Calculated properties

Crystal	Space group	System	Functional	Net spin on all the Mg atoms [electrons]	Net spin on all the N atoms [electrons]	Net spin on all the P atoms [electrons]	Net spin on all the Si atoms [electrons]
β-Si3N4	P63/m	Mg on Si's site next to P on Si's site, charge +1, spin 1, about C1 symmetry	DD-PBE0 on HSE06 geometries	0.00	2.00	0.00	0.00